DFT results

1. bare ruthenium(0001), reaction Ru(C6H6)(chd) → C12H13Ru* + H* (by C-H scission; Ru(C6H6)(chd) = (benzene)(1,3-cyclohexadiene)ruthenium) at a full inhibitor layer of acetic acid (bound by AcOH → C2H3O2* + ½ H2; 7.6 per nm²), less one molecule per cell,, 1.57 nm² cell: r2SCAN+rVV10 Bader charge of the reacting Ru atom at the transition state 0.15 e, Bader charge of the reacting C atom at the transition state -0.15 e, Bader charge of the reacting H atom at the transition state -0.02 e